First-principles data

Nb6SiC2N3 (space group Amm2) by r²SCAN (remark: doubtful: the cell and its end members may not have kept one structure) → energy of mixing from Nb2CN and Nb2SiN in the Amm2 structure 117.9 meV/atom